Calculated properties

At the PBEsol level, trigonal lead zinc oxide (PbZn7O8) in P3m1 ((0001) in-plane biaxial strain of +3%) shows a harmonic average of the effective mass of holes over crystal directions of 1.691 m₀, an energy difference ΔE with respect to the unstrained lattice of 12.27 meV/atom and an average in-plane stress (tensile positive) of 5.227 GPa.
According to mBJ, cubic lutetium platinum oxide (Lu2Pt2O7) in Fd-3m has a harmonic average of the effective mass of holes over crystal directions of 1.787 m₀.
At the r2SCAN level, monoclinic lead zirconium titanium oxide (Pb3ZrTi2O9) in Pm (uniaxial strain ε = +2.4% along [001]) (remark: doubtful) shows a harmonic average of the effective mass of holes over crystal directions of 0.565 m₀.
According to r2SCAN+D3(BJ), PTeF3 in Pmn21 (at 8 GPa) has a harmonic average of the effective mass of holes over crystal directions of 0.716 m₀.
At the mBEEF level, orthorhombic indium(II) sulfide in Pnnm shows a harmonic average of the effective mass of holes over crystal directions of 0.598 m₀.
At the rMS-RPBEl level, cubic SrMgYTaO6 in F-43m (fixed BaMgYTaO6 cell) shows a harmonic average of the effective mass of holes over crystal directions of 1.173 m₀.
At the PBEsol+D3(BJ) level, chalcopyrite magnesium silicon diphosphide in I-42d shows a harmonic average of the effective mass of holes over crystal directions of 0.343 m₀ and a median optical transition energy of 4.434 eV.
At the r2SCAN-L level, BaNiC2O6 in R-3m (remark: not the ground state) shows a harmonic average of the effective mass of holes over crystal directions of 3.034 m₀ and a maximum site-projected spin moment of 1.697 Bohr magnetons.